Calculated properties

Crystal & Space group & System & experimental value & Theory & Theoretical energy gap [eV] \\
\hline
SrRu$_2$S$_4$O$_2$ & C2, monoclinic & ε$_{biax}$ = +1% in the (001) plane & - & AM05 & 0.0 \\
La$_2$Cu$_2$In & Immm, orthorhombic & - & - & HSE06 hybrid DFT & 0.0 \\
InGaAl2N4 & I-42m & - & - & evGW0@r2SCAN & 3.4 \\
HP-Bi$_2$O$_3$ & - & +1.6% equibiaxial strain in (0001), other strain components zero & unstrained Bi2O3 (phase not stated): band gap 2.8 eV (300 K, direct) & HSE06 hybrid DFT & 2.8 \\
TiTa$_2$ & I4/mmm, tetragonal & - & - & DFT (PBEsol) & 0.0 \\
Sc$_2$AlN$_3$ & Pmmm, orthorhombic & - & - & RS-DDH & 1.3 \\
Sc4GeSe2S & P2/m & - & - & HSE06 hybrid DFT & 0.0 \\
OsOBr$_2$ & Immm, orthorhombic & - & - & HISS+SOC & 0.0 \\
AgCuCdSiTe4 & I-4 & - & - & r2SCAN+rVV10 & 0.6 \\
LuAlNb$_2$O$_8$ & Cm, monoclinic & - & - & TPSSh & 4.4 \\
SrHe$_2$TiF$_6$ & Fm$\bar{3}$m, cubic & at the lattice parameters of CaHe$_2$TiF$_6$ & - & DFT-LDA & 5.4 \\
Sr$_2$SiGeO$_6$ & P2$_1$, monoclinic & - & - & GW (G₀W₀@r2SCAN) & 6.6 \\